Computed values

atomic Co adsorbed on Co/Si-terminated CoSi(100) precovered with 9.4 SiCl per nm² (1.17 nm² cell) was studied in RPBE//rev-vdW-DF2 (remark: the same calculation in rev-vdW-DF2 missed its lab check on clean surfaces), where its formation energy relative to Co(s) equals -0.46 eV and its ΔE<sub>ads</sub> relative to the clean surface (positive = weaker adsorption) equals -1.42 eV.

Within HSE06 hybrid DFT, nitrogen incorporated in place of oxygen in an amorphous In-Zn-O network (In-to-Zn ratio of 1 to 1) (at an O site originally bonded to Zn at 1.92 Å, Zn at 1.96 Å, Zn at 2.04 Å, In at 2.21 Å, Fermi level at the conduction band minimum, against ½N2 and ½O2) (remark: a learned potential made the glass; not checked against measurements, and a related check on crystals missed; a single hole may be bound too weakly; one site in one model) is found to have an energy of formation for charge state 0 of 4.71 eV.

Al(N(CH<sub>3</sub>)<sub>2</sub>)Cl/Al<sub>3</sub>Ti(110) (Al termination) was studied in rev-vdW-DF2 (remark: this method missed its lab check), where its reaction energy of formation from solid aluminum and the gases CH<sub>4</sub>, NH<sub>3</sub>, HCl and H<sub>2</sub> equals -1.36 eV.

Within rev-vdW-DF2, atomic H adsorbed on Ru(0001) precovered with 0.6 cymene per nm² (1.59 nm² cell, cymene: p-cymene) (remark: this method missed its lab check on clean surfaces) is found to have a formation energy with H<sub>2</sub>(g) as the reference state of -0.56 eV.

the SiBrI adsorbate on a Sc/Si-terminated ScSi(010) slab (bulk axes c < a < b) was studied in rev-vdW-DF2 (remark: this method missed its lab check; some starts fell apart, so it may be short-lived), where its reaction energy of formation from gaseous HBr, SiH<sub>4</sub>, HI and H<sub>2</sub> equals -3.34 eV.

fluorine incorporated in place of oxygen in an amorphous Ga-Zn-O network (Ga-to-Zn ratio of 2 to 1) (at an O site originally bonded to Ga at 1.85 Å, Ga at 2.03 Å, Zn at 2.12 Å, Zn at 2.15 Å, Fermi level at the conduction band minimum, against ½F2 and ½O2) was studied in HISS (remark: a learned potential made the glass; not checked against measurements; one site in one model), where its energy of formation for charge state +1 equals -0.10 eV.

SiOCH<sub>3</sub> adsorbed on the Si-terminated NbSi<sub>2</sub>(10-12) surface was studied in rev-vdW-DF2 (remark: this method missed its lab check), where its reaction energy of formation from gaseous CH<sub>4</sub>, H<sub>2</sub>O, SiH<sub>4</sub> and H<sub>2</sub> equals -0.51 eV.

Rh(cod) adsorbed on Rh(211) (cod: 1,5-cyclooctadiene) was studied in optB88-vdW//rev-vdW-DF2 (remark: the same calculation in rev-vdW-DF2 missed its lab check), where its energy of formation from Rh(s), CH<sub>4</sub>(g) and H<sub>2</sub>(g) equals 5.63 eV.

Within RPBE//rev-vdW-DF2, NiCp adsorbed on Al/Ni-terminated NiAl(110) (remark: the same calculation in rev-vdW-DF2 missed its lab check) is found to have an energy of formation from Ni(s), CH<sub>4</sub>(g) and H<sub>2</sub>(g) of 6.16 eV.

an O vacancy near the interface of nitrided SiO2 on the polar faces of 4H-SiC (3.9 Å into the amorphous SiO2 from interface 1, the Si face, (0001), of 4H-SiC against nitrided SiO2, at a site bonded to 2 Si, Fermi level at the VBM of 4H-SiC, against O2 molecules) was studied in r2SCAN meta-GGA (remark: one site in one model; not checked against measurements), where its formation energy for a defect charge of +1 equals 6.66 eV, its formation energy for a defect charge of 0 equals 6.25 eV and its formation energy for a defect charge of -1 equals 9.22 eV.

interstitial molecular N<sub>2</sub> in amorphous indium zinc oxide (In:Zn = 5:1) (at a site beside a void where it rests at charge 0 as an N2 molecule, with N bonded to no metal, and N bonded to no metal, Fermi level at the conduction band minimum, against N2 gas) was studied in r2SCAN meta-GGA (remark: a learned potential made the glass; not checked against measurements; without dispersion; one site in one model), where its energy of formation for charge state 0 equals 1.26 eV.

Within rev-vdW-DF2, CH<sub>3</sub>N(CH<sub>3</sub>)CH<sub>2</sub>CH<sub>2</sub>NCH<sub>3</sub> adsorbed on the Si-terminated CoSi<sub>2</sub>(111) surface (remark: this method missed its lab check) is found to have an E<sub>form</sub> (ref. CH<sub>4</sub>(g), NH<sub>3</sub>(g), H<sub>2</sub>(g)) of 3.39 eV.